Computed values

Crystal & Space group & Case & Functional & Substitution energy [eV] \\
\hline
MgZnO2 & P3m1 & Ag substituting for Zn, 1 in 9 & PBE & 3.8 \\